Q: What does PBE0 give for Cs2CaCdH6 (Fm-3m)?
A: The formation energy is -0.23 eV/atom.

Q: What does r²SCAN give for LaMnNi4 (Cmmm)?
A: The density is 8.03 g/cm³, the energy above competing phases is 20 meV/atom, the cohesive energy is 4.55 eV/atom and the states at Fermi level is 0.62 per eV per atom.